VSnS4 (Pmn2_1), 2D form, 1L by DFT-LDA (remark: doubtful: it includes the strain energy of another functional's geometry) => enthalpy of formation -0.60 eV per atom